Crystal  System  Method  Remark  Result
4H-SiC  As–H complex (As_{Si}–H_{i}), 4H polytype, charge +1, spin 1/2, on the quasi-cubic site of Si, about Cs symmetry, nucleus: Si with 4 C at 1.87 to 1.88 Å and 1 H at 2.10 Å, 3.23 Å from the atom with the most spin, mean of 2 alike  hybrid DFT (HSE06)  this charge is never the stable one; the isotropic part lacks core polarization  isotropic hyperfine constant a(²⁹Si) -34.4 MHz; ²⁹Si anisotropic HFCC A_aniso (A∥ = A_iso + 2A_aniso) -1.30 MHz
Cl on O's site in amorphous In-Ga-Zn oxide (In:Ga:Zn = 2:1:1)  at an O site originally bonded to Ga at 1.87 Å, Zn at 2.00 Å, In at 2.06 Å, Zn at 2.09 Å, Fermi level at the conduction band minimum, against ½Cl2 and ½O2  HISS  a learned potential made the glass; not checked against measurements; one site in one model; may include the glass's own relaxation  charged-state formation energy (q = +1) 2.77 eV; charged-state formation energy (q = -1) 3.54 eV
the reaction CH3C(O)CCHC(CCH)CH(C)CH2* → CH2CH(C)C(CCH)CHC* + CH3CO* on Ru(10-15)  -  r2SCAN+rVV10//rev-vdW-DF2  the same calculation in rev-vdW-DF2 missed its lab check  ETS − EIS, with the adsorbed reactant as initial state 0.66 eV
ferroelectric Pca2_1 Hf0.5Zr0.5O2(001) film sandwiched between Ti-terminated TiN(111) electrodes under short-circuit conditions  thickness: 10 cation planes, alloy: ordered, electrodes: TiN (B1) strained to the film, model: abrupt single-domain, P reference: cubic fluorite  r2SCAN+rVV10  not checked against measurements; the film became distorted at an interface  out-of-plane polarization change ΔPz from cubic fluorite to the film-center structure at zero field 51.1 μC/cm²; electric displacement D at the film center 50.4 μC/cm²; strain normal to the interface at the film's mid-thickness, taking bulk with the same in-plane lattice as zero 0.1 %; mean bulk cation–anion polar displacement along the out-of-plane direction 0.29 Å
a free-standing (100) film of 6 cation layers cut from β (C2/m) Ga2O3  indexed on a 12.2 × 3.0 × 5.8 Å cell, 2×1 cell, with 2 × (O replaced by NH) on each face per 35 Å² cell  r2SCAN on r2SCAN+rVV10 geometries  not checked against measurements; sensitive to the arrangement of H  absolute vacuum-level difference between the two surfaces 0.00 eV
SiCl4 on β-Si3N4(0001) with 6.0 Si-H and 6.0 NH per nm²  0.67 intact molecules per nm²  r2SCAN+rVV10  -  closest nonbonded contact between adsorbate Cl and surface H 2.77 Å; largest change in Si-Cl bond length on adsorption 0.015 Å
Ta2O5 in non-crystalline form  reaction Ta-O + H2O → Ta-OH + H-O of one molecule with one Ta-O bond, local geometry of one site selected for a low transition state: Ta–O 2.06 Å, Ta–O–Ta 139°, 5 O nearest neighbours at the attacked Ta, 2 Ta at the leaving O  PBE0-D3(BJ) on r2SCAN+rVV10 geometries  the same calculation in r2SCAN+rVV10 missed its lab check on reaction energies; a learned potential made the glass; other bonds change too; the search is unsure in glasses with a metal; the attacked bond doesn't fully break  E(product) − E(empty glass) − E(free molecule) -0.37 eV
gaseous NFCl2  name: dichlorofluoroamine  binary-encounter-Bethe (BEB) theory on Hartree-Fock orbitals with an ωB97M-V threshold  not checked against measurements  σ_max (total electron-impact ionization) 8.25 Å²; electron energy at the ionization cross section maximum 86 eV